Calculated properties

Calculations on Au3NbTe4 (space group Fmm2) with strained cells' levels (r2SCAN, without spin-orbit coupling) yield a conduction-band deformation potential of 1.0 eV.
Calculations on cubic CuAuHg intermetallic (space group F$\bar{4}$3m) with r2SCAN+rVV10 yield a net magnetic moment μ of 0.00 μB per atom.
Calculations on tetragonal MgGa$_{2}$GeN$_{4}$ (space group I$\bar{4}$2m) with DFT (r2SCAN) yield an average volume per atom of 11.5 Å3/atom.
With DFT (r2SCAN), we obtain for rhombohedral Th$_{2}$Mn$_{6}$NiPtP$_{24}$ (space group R$\bar{3}$) an average volume per atom of 14.6 Å3/atom.
Calculations on orthorhombic Zr$_{3}$Ti$_{2}$CuAlTe$_{2}$ (space group Amm2) with a learned potential, on a structure that the potential relaxed and DFT didn't yield a volume of the MLFF-optimized structure without DFT optimization of 19.14 Å3/atom, an E$_{f}$ (MLIP energy and geometry, not DFT-relaxed) of -0.521 eV atom⁻¹ and a MLIP energy above competing phases (MLIP-relaxed structure, no DFT relaxation) of 112 meV/atom.
With hybrid DFT (HSE06), we obtain for rhombohedral LaIr$_{4}$Ge$_{3}$P$_{9}$ (space group R3) a calculated electronic band gap of 0.46 eV.
Calculations on La3Rh6Ir3SiB5 (space group P-62m) with DFT (r2SCAN) yield a calculated electronic band gap of 0.00 eV.
With r2SCAN+rVV10, we obtain for NiSeS (space group P3m1) an average volume per atom of 16.7 Å3/atom.
Calculations on tetragonal scandium titanium nitride ScTi$_{4}$N$_{5}$ (space group I4/mmm) with DFT (r2SCAN) yield a net magnetic moment μ of 0.00 μB per atom.
Calculations on rhombohedral silver indium disulfide (space group R$\bar{3}$m) with DFT (r2SCAN) yield a compression modulus of 76 GPa. Measurements on AgInS2 (chalcopyrite, I-42d) find a bulk modulus of 54.1 GPa.
Calculations on Heusler Ru$_{2}$ZrSn with Meep, on r2SCAN yield an extinction ratio of the wire grid at 365 nm of 47.2 dB and an optical transmission through the wire-grid polarizer (WGP) at 365 nm of 60 %.
Calculations on rhombohedral yttrium(II) oxide (space group R$\bar{3}$m) with DFT (r2SCAN) yield a compression modulus of 113 GPa.
With r2SCAN+U, we obtain for tetragonal platinum titanium oxide Pt$_{2}$TiO$_{4}$ (space group I4$_{1}$/amd) an average volume per atom of 14.5 Å3/atom.
With r2SCAN+rVV10, we obtain for cubic ZrRuZnSn intermetallic (space group F$\bar{4}$3m) a net magnetic moment μ of 0.00 μB per atom.
With rev-vdW-DF2, we obtain for CaC2-type barium dicarbide an average volume per atom of 22.6 Å3/atom.
Calculations on the perovskite MnVO$_{3}$ (140) surface (space group Pnma) with DFT (r2SCAN) yield a WF of 4.65 eV.
Calculations on trigonal magnesium aluminum silicide MgAl$_{2}$Si$_{2}$ (space group P$\bar{3}$m1) with DFT (r2SCAN) yield a density of 2.35 g/cc, an energy relative to competing phases of 39 meV/atom, an atomization energy per atom of 3.67 eV atom⁻¹ and a total DOS at the Fermi energy of 0.13 per eV per atom.
With DFT (r2SCAN), we obtain for the (0001) surface of C40 TiSi2 (space group P6222) a WF of 3.79 eV. Experiment gives TiSi2 (Fddd) a work function of 3.95 eV.
Calculations on monoclinic lanthanum scandium aluminum oxide La$_{2}$ScAlO$_{6}$ (space group P2$_{1}$/c) with hybrid DFT (HSE06) yield a calculated electronic band gap of 6.05 eV.
With r2SCAN+rVV10, we obtain for orthorhombic cesium copper aluminum telluride CsCuAl$_{2}$Te$_{4}$ (space group Ama2) an energy relative to competing phases of 18 meV/atom.
Calculations on the rhombohedral zinc carbodiimide (11$\bar{2}$0) surface (space group R$\bar{3}$m) with r2SCAN+rVV10 yield a specific surface energy of 0.71 J/m^2.
With DFT (r2SCAN), we obtain for the (100) surface plane of tetragonal Pd$_{3}$PtZn$_{4}$ intermetallic (space group I4/mmm) a WF of 4.57 eV.
With phonons alone in r2SCAN, at 300 K, we obtain for rhombohedral chromium boride CrB$_{3}$ (space group R$\bar{3}$m) (spin-orbit: if heavy) a resistivity due to phonon scattering at 300 K, calculated with the r2SCAN functional and any correction for spin-orbit interaction of 11.33 micro-ohm cm and a r2SCAN electron mean free path at 300 K, including any spin-orbit correction of 10.7 nm.
Calculations on TiTc2Al (space group Fm-3m) with DFT (r2SCAN) yield an average volume per atom of 14.3 Å3/atom.
Calculations on trigonal Mg$_{3}$AsP (space group P3m1) with hybrid DFT (HSE06) yield a calculated direct gap E$_{g}$^dir of 2.20 eV.
With DFT (r2SCAN), we obtain for cubic cobalt iridium selenide CoIr$_{2}$Se$_{4}$ (space group Fd$\bar{3}$m) a calculated electronic band gap of 0.44 eV.
Calculations on NaLiY3Te2Se3 (space group R3m) with r2SCAN+rVV10 yield a density of 5.04 g/cc, an energy relative to competing phases of 23 meV/atom, an atomization energy per atom of 4.70 eV atom⁻¹ and a total DOS at the Fermi energy of 0.14 per eV per atom.
With DFT (r2SCAN), we obtain for RbTlS2 (space group I4/mcm) a compression modulus of 24 GPa.
With r2SCAN+rVV10, we obtain for hexagonal VWReSe$_{3}$S$_{3}$ (space group P6$_{3}$) a compression modulus of 52 GPa.
With DFT (r2SCAN), we obtain for pyrite-type PtP2 (space group Pa-3) (no spin) a ΔE$_{f}$ of -0.79 eV atom⁻¹.
With DFT (r2SCAN), we obtain for trigonal dysprosium(III) oxide (space group P$\bar{3}$m1) a κ$_{L}$ along a at 300 K (BTE, r2SCAN) of 5.97 W/(m K), a b-axis κ$_{l}$ at T = 300 K obtained by solving the BTE with the r²SCAN functional of 5.97 W/(m K), a lattice thermal conductivity κ$_{L}$ in the c direction at 300 K from the phonon BTE with the r2SCAN functional of 5.61 W/(m K), a phonon mean free path at 50% cumulative lattice thermal conductivity at 300 K (BTE, r2SCAN) of 15.1 nm, a κ$_{L}$ (avg., isotopically pure, 300 K, r2SCAN-BTE) of 5.87 W/(m K) and a Γ$_{4ph}$/Γ$_{total}$ of heat-carrying phonons at 300 K (r2SCAN, BTE) of 13.2 %.
Calculations on AlWO4 (space group C2/m) (temperature: 300) with DFT (r2SCAN) yield a lattice thermal conductivity along the most conductive direction at 300 K (BTE, r2SCAN) of 45.01 W/(m K), a κ$_{L}$ (avg., isotopically pure, 300 K, r2SCAN-BTE) of 33.09 W/(m K), a Γ$_{4ph}$/Γ$_{total}$ of heat-carrying phonons at 300 K (r2SCAN, BTE) of 2.5 %, a phonon mean free path at 50% cumulative lattice thermal conductivity at 300 K (BTE, r2SCAN) of 72.5 nm, a κ$_{L}$ along a at 300 K (BTE, r2SCAN) of 25.46 W/(m K) and a b-axis κ$_{l}$ at T = 300 K obtained by solving the BTE with the r²SCAN functional of 45.01 W/(m K).